Simulation summary

## step MoF$_{5}$* + B* → MoF$_{4}$* + BF* on Mo(110) with a preadsorbed B coverage of 23.2 nm⁻², 1.12 nm² surface supercell
rev-vdW-DF2 results
remark: this method missed its lab check on clean surfaces' barriers; an adsorbed state may be short-lived; a ligand has nearly left the adsorbed molecule; the barrier may be too high, as the path starts above the reactants' lowest state; only an estimate, as no saddle converged
reverse reaction barrier with respect to separately adsorbed products: 2.65 eV

## elementary step N$_{2}$H$_{4}$* → NH$_{2}$NH* + H* on NH-covered Ru(0001) with 9.8 preadsorbed NH per nm², 1.02 nm² surface supercell
RPBE//rev-vdW-DF2 results
remark: the layer rearranges into a higher form than its reference, and a lower one may exist
reverse reaction barrier with respect to separately adsorbed products: 0.38 eV
apparent activation barrier, referenced to the gas-phase reactant: 1.41 eV
ΔΔE_TS (covered − clean, each vs. gas phase): 1.28 eV